Calculated properties

* cubic perovskite AgMgF3: PBEsol Poisson's ratio (Hill) 0.306, longitudinal wave speed c_L in a polycrystal 5.170 km s⁻¹, shear sound speed (polycrystalline) 2.731 km s⁻¹, θ_D from the mean sound velocity 396.8 K
* zinc blende titanium carbide (F-43m): r2SCAN Poisson's ratio (Hill) 0.376, longitudinal wave speed c_L in a polycrystal 7.884 km s⁻¹, shear sound speed (polycrystalline) 3.515 km s⁻¹, θ_D from the mean sound velocity 500.1 K; vs lab value: TiC (Fm-3m): Poisson's ratio = 0.19 (bulk value), longitudinal speed of sound = 10.03 km/s (298 K), transverse speed of sound = 6.1 km/s (ceramic, 96% dense, pulse-echo ultrasonic), Debye temperature = 923 K